First-principles data

Task: estimate the rev-vdW-DF2 result for the reaction Ru(Me-amd)(CO)2* → Ru(Me-amd)(CO)* + CO* on Ru(10-11) (Me-amd: N,N'-dimethylacetamidinate).
Answer: transition-state Ru–C bond length for the bond being broken 3.13 Å, abs(ν_imag) at the TS, rigid slab 43 cm^-1, transition-state net Bader charge of the adsorbate -0.74 e and change in forward activation energy on including zero-point energy -0.01 eV